{"formula": "Sc2Bi3SbTe9", "sg": "No. 1", "xc": "r²SCANh", "theoretical largest Eg near the Fermi energy [eV]": 1.412, "theoretical gap between the highest occupied and lowest unoccupied levels [eV]": 1.412}
{"formula": "In2Al3N5", "sg": "No. 5", "case": "Ga at the Al position (site 1 of 2), substituted fraction x = 1/9", "xc": "HSE06", "theoretical largest Eg near the Fermi energy [eV]": 2.909, "theoretical gap between the highest occupied and lowest unoccupied levels [eV]": 2.909}
{"formula": "Mg3Cd2ZnTe6", "sg": "No. 115", "xc": "HSE06", "theoretical largest Eg near the Fermi energy [eV]": 2.335, "theoretical gap between the highest occupied and lowest unoccupied levels [eV]": 2.335}
{"formula": "Sc2I3", "sg": "C2/m", "case": "Ti substituting for Sc (4-fold site), 12.5% Ti", "xc": "HSE06+D3(BJ)", "theoretical largest Eg near the Fermi energy [eV]": 0.912, "theoretical gap between the highest occupied and lowest unoccupied levels [eV]": 0.912, "net spin magnetization integrated over the cell [Bohr magnetons]": 1, "maximum local spin moment [Bohr magnetons]": 1.221}
{"formula": "Ca3Lu4O9", "sg": "No. 146", "case": "S at the O position (site 3 of 3), S doping level: 3.7%", "xc": "HSE06", "theoretical largest Eg near the Fermi energy [eV]": 4.787, "theoretical gap between the highest occupied and lowest unoccupied levels [eV]": 4.787}
{"formula": "Ba2ScBiO6", "sg": "No. 225", "case": "Sb at the Bi position, substituted fraction x = 1/4", "xc": "Hartree-Fock", "theoretical largest Eg near the Fermi energy [eV]": 12.60, "theoretical gap between the highest occupied and lowest unoccupied levels [eV]": 12.60}
{"formula": "Cd2SnSiO6", "sg": "No. 146", "case": "Ga at the Sn position, substituted fraction x = 1/4", "xc": "LDA", "theoretical largest Eg near the Fermi energy [eV]": 1.604, "theoretical gap between the highest occupied and lowest unoccupied levels [eV]": 0.000}
{"formula": "Si2CN4", "sg": "Pc", "case": "Se substituting for Si, 1 in 8", "xc": "WC", "theoretical largest Eg near the Fermi energy [eV]": 2.696, "theoretical gap between the highest occupied and lowest unoccupied levels [eV]": 2.696}
{"formula": "InSeS", "sg": "No. 14", "case": "neutral O interstitial defect, 24-atom host supercell", "xc": "HISS", "theoretical largest Eg near the Fermi energy [eV]": 2.525, "theoretical gap between the highest occupied and lowest unoccupied levels [eV]": 2.525}
{"formula": "SrHfP2O8", "sg": "No. 12", "xc": "HSE06", "theoretical largest Eg near the Fermi energy [eV]": 6.613, "theoretical gap between the highest occupied and lowest unoccupied levels [eV]": 6.613}
{"formula": "Ag2PbGeS4", "sg": "No. 40", "case": "neutral Ge on the Pb site, 32-atom host supercell", "xc": "HSE06", "theoretical largest Eg near the Fermi energy [eV]": 2.225, "theoretical gap between the highest occupied and lowest unoccupied levels [eV]": 2.225, "experiment": "undoped Ag2PbGeS4 (orthorhombic, Ama2): band gap = 1.68 eV"}
{"formula": "KSb4F13", "sg": "No. 82", "case": "neutral Sb monovacancy, 36-atom host supercell", "xc": "HSE06", "theoretical largest Eg near the Fermi energy [eV]": 2.393, "theoretical gap between the highest occupied and lowest unoccupied levels [eV]": 2.198, "net spin magnetization integrated over the cell [Bohr magnetons]": 1, "maximum local spin moment [Bohr magnetons]": 0.174}